Calculated properties

Calculations on the band of the Hf-N stretch of NH2 bonded to Hf (one mode per cell) at the reacting site after the step N-Hf(NH2)(NMe2)2* + NH3 → N-Hf(NH2)2(NMe2)* + HNMe2 (earlier: Hf(NMe2)4 binds at N-H and loses NMe2 as HNMe2, then NH3 replaces the grafted group's NMe2 with NH2, releasing HNMe2) on β-Si3N4(0001) (NH2: 6.0 nm⁻², NH: 6.0 nm⁻²) (1.5 nm² supercell) with rev-vdW-DF2 (remark: such values missed their lab check in r2SCAN+rVV10; the product may have lower forms; less sure, as it couples to atoms that were held) yield a harmonic wavenumber of 495 1/cm.
Calculations on the band of the O-H stretch of weakly hydrogen-bonded OH bonded to Si (the lower in wavenumber of 2 such; one mode per cell) at the reacting site before the step O-H* + SiH2I2 → O-SiH2I* + HI on SiO2(101) (α-cristobalite, 4.9 single silanols/nm²) (1.6 nm² supercell) with DFT (PBEsol) (remark: such values missed their lab check in r2SCAN+rVV10) yield a harmonic wavenumber of 3493 1/cm.
Calculations on the band of the skeletal bend at Mo bonded to five F and two O (mixed with the skeletal bend at Hf bonded to F and six O; the lower in wavenumber of 2 such; one mode per cell) at the reacting site after the step O-H* + MoF6 → O-MoF5* + HF on hydroxyl-terminated monoclinic HfO2(-111) with 2.3 terminal and 2.3 bridged OH per nm² (1.3 nm² supercell) with r2SCAN+rVV10 (remark: such values missed their lab check in r2SCAN+rVV10; other bonds also changed, which the equation doesn't show; the product may have lower forms; less sure, as it couples to atoms that were held) yield a harmonic wavenumber of 318 1/cm and a harmonic wavenumber after deuteration (H → D) of 319 1/cm.
Calculations on the band of the rock of BH2 bonded to Si (one mode per cell) at the reacting site after the step BH3(g) → BH2* + H* (at two neighbouring top atoms (bare Si and bare Si)) on H/Si(111) (H-capped everywhere but the reacting site) (1.2 nm² supercell) with rev-vdW-DF2 (remark: the product may have lower forms) yield a harmonic wavenumber of 608 1/cm.
With PBEsol at r2SCAN's lattice, we obtain for the Ge_La-Si_La complex in hexagonal La2O3 (charge 0, C1 but nearly Cs symmetry, local vibrational mode: the 2nd highest of 4 found about its light atoms) (remark: its lab check passed, but had no case like this) a harmonic wavenumber of 798 1/cm.